First-principles data

Formula; System; Functional; Remark; Result
otherwise clean Si(001)-2×1, strained by +3.0% in its plane; "reaction GeH3* → GeH2* + H* (decomposition of an adsorbed fragment; the group's H moves to a surface Si atom that is two bonds from its site, and its Ge atom bonds to a surface Si atom that is bonded to its site) at the two atoms of one dimer (Si-GeH3 and Si-H), 2.51 nm² cell"; r2SCAN+rVV10; "not checked against measurements; a bare dimer is flat rather than buckled in some state; on this stretched face a flat dimer may be lower"; reaction energy (to the product, at the best site found) -0.99 eV
otherwise H-covered (000-1) surface of 4H-SiC; "reaction NH2* → NH* + H* (decomposition of an adsorbed fragment; the group's H moves to a surface C atom that is two bonds from its site) at two neighbouring top atoms (C-NH2 and bare C), 0.98 nm² supercell"; rev-vdW-DF2//r2SCAN+rVV10; not checked against measurements; reaction energy -0.36 eV